crystal & symmetry & system & functional & remark & result & experimental value \\
\hline
cubic HfTaTc₂ (331) surface & Fm3̄m & - & DFT-r2SCAN & - & work function 4.08 eV & - \\
Co20Al3B6 & Fm-3m & - & DFT-r2SCAN & - & density 7.83 g/cm³; energy above competing phases 34 meV/atom; cohesive energy 5.11 eV/atom & - \\
NaCl-type tin arsenide & - & - & the Boltzmann equation for a metal (r2SCAN, scaled by Ziman's formula, with PBEsol's spin-orbit correction) & - & phonon-limited resistivity at 77 K by Ziman's formula in r2SCAN, with any correction for spin-orbit coupling 1.74 μΩ cm & - \\
orthorhombic Mg₂GaSbN₄ & Pmn2₁ & - & DFT-r2SCAN & - & formation energy -0.56 eV/atom & - \\
rhombohedral YTaC₂ & R3̄m & - & DFT-r2SCAN & - & density 9.27 g/cm³; energy above competing phases -12 meV/atom; states at Fermi level 0.14 per eV per atom & - \\
tetragonal LaTb₂Se₄ & I4̄2d & - & r2SCAN+rVV10 & - & volume 24.4 Å³/atom & - \\
FeAs4 & C2/m & - & DFT-r2SCAN & - & volume 18.1 Å³/atom & - \\
tetragonal AgCuZnGeTe₄ & I4̄ & - & DFT-r2SCAN & with a line 95% as strong at 211 cm⁻¹ & strongest infrared line 175 cm⁻¹ & - \\
Zn2WO4(SeO3) & P21 & - & DFT-HSE06 & - & formation energy -1.57 eV/atom & - \\
monoclinic K₅BiO₅ & C2 & - & DFT-r2SCAN & - & formation energy -1.38 eV/atom & - \\
rhombohedral Ag₃NSeO₃ (101̄4) surface & R3c & - & DFT-r2SCAN & may be polar & surface energy 0.61 J/m2 & - \\
tetragonal Fe₈Ga & I4/mmm & - & phonons alone in PBEsol, with the spins held in order, at 300 K & - & phonon-limited mean free path of electrons at 300 K 6.27 nm; phonon-limited resistivity at 300 K 20.17 μΩ cm & - \\
tetragonal TiVN & P4/nmm & - & DFT-r2SCAN & - & phonon-limited resistivity at 300 K 16.0 μΩ cm & - \\
Tb3GaO6 & Cmc21 & - & r2SCANh & 4f levels left out & calculated least direct gap 5.34 eV & - \\
Ca3Al2O6 & R3c & - & DFT-r2SCAN & - & shear modulus 52 GPa; Young's modulus 133 GPa & Ca3Al2O6 (Pa-3): Young's modulus 145 GPa \\
tetragonal Zn₄TeSe₂S & I4̄2m & - & DFT-HSE06 & - & calculated band gap 2.47 eV & - \\
tetragonal Zr₂Cd & I4/mmm & - & r2SCAN, from the optical spectrum & - & plasma energy of the free electrons 4.15 eV & - \\
cubic CaCu₃Sn₄O₁₂ & Im3̄ & - & Meep, on r2SCAN+U with the gap of HSE06 & - & wire-grid extinction ratio at 248 nm 10.0 dB; wire-grid transmittance at 248 nm 67 % & - \\
orthorhombic Ba₃Al₂Sb₄ & Pnma & - & HSEsol, of the electrons alone, at long wavelengths & - & birefringence 0.133; refractive index 3.184 & - \\
hexagonal yttrium heptatantalate & P6̄c2 & - & DFT-HSE06 & - & calculated least direct gap 4.87 eV; calculated band gap with spin-orbit coupling 4.66 eV; density 8.32 g/cm³; energy above competing phases -4 meV/atom & - \\
triclinic PdV₂O₆ & P1̄ & temperature: 300 & DFT-HSE06 & - & lattice thermal conductivity in its best direction at 300 K by the Boltzmann equation in HSE06 6.32 W/(m K); mean lattice thermal conductivity with one isotope of each element at 300 K by the Boltzmann equation in HSE06 5.34 W/(m K); share of the heat-carrying phonons' scattering that is by four-phonon collisions at 300 K by the Boltzmann equation in HSE06 18.0 %; free path beyond which half of the heat is carried at 300 K by the Boltzmann equation in HSE06 9.7 nm; lattice thermal conductivity along a at 300 K by the Boltzmann equation in HSE06 4.71 W/(m K); lattice thermal conductivity along b at 300 K by the Boltzmann equation in HSE06 5.10 W/(m K) & - \\
tetragonal La₂PtO₄ & I4/mmm & - & DFT-r2SCAN & - & formation energy -2.74 eV/atom & - \\
Ni3V2O8 & Cmce & - & r2SCAN+U+rVV10 & - & bulk modulus 146 GPa & bulk modulus 139 GPa (kagome staircase, orthorhombic, 298 K, third-order Birch-Murnaghan fit, hydrostatic data up to 7.6 GPa, synchrotron powder XRD) \\
orthorhombic MnVO₄ & Cmcm & temperature: 300 & r2SCAN+U & - & share of the heat-carrying phonons' scattering that is by four-phonon collisions at 300 K by the Boltzmann equation in r2SCAN+U 4.2 %; free path beyond which half of the heat is carried at 300 K by the Boltzmann equation in r2SCAN+U 16.5 nm & - \\
rhombohedral HfZr₃C₂ & R3̄m & start: r²SCAN & G0W0 from r2SCAN & - & lifetime of electrons at 2 eV by G0W0 5.1 fs; inelastic mean free path of electrons at 2 eV by G0W0 1.9 nm; lifetime of holes at 2 eV by G0W0 3.5 fs; inelastic mean free path of holes at 2 eV by G0W0 0.9 nm; inelastic mean free path of electrons at 5 eV by G0W0 0.45 nm & - \\
rhombohedral Bi₃InS₆ & R3m & - & derived from AMSET without the carriers' screening of phonons (r2SCAN's bands fitted to HSE06's, with spin-orbit coupling), and from the phonons' Boltzmann equation (r2SCAN+rVV10) & - & peak figure of merit with electrons at 300 K for the calculated lattice 0.053 & - \\
monoclinic Ge₂Se₃ & P2₁/c & - & HSE06 with spin-orbit coupling & - & band gap by HSE06 with spin-orbit coupling 0.96 eV; inversion energy by HSE06 (negative if inverted) 1.71 eV; topological band gap by HSE06 0.00 eV & - \\
Mg(N3)2 & Fddd & - & an independent-particle absorption spectrum (r2SCAN, shifted to HSE06's gap) & - & calculated height of the onset of absorption above the band gap 0.11 eV; birefringence at 589 nm 0.634; refractive index at 589 nm 1.63 & - \\
tetragonal lithium nickel vanadate (110) surface & P4₁22 & - & r2SCAN+U & - & surface energy 0.90 J/m2 & - \\
cubic CuAgZn₂ (110) surface & Fm3̄m & - & DFT-r2SCAN & - & surface energy 1.10 J/m2 & - \\
cubic YRh₃C (221) surface & Pm3̄m & - & DFT-r2SCAN & - & surface energy 2.05 J/m2 & - \\
tetragonal BaOsSi (001) surface & P4/nmm & - & r2SCAN+rVV10 & - & work function 2.34 eV & - \\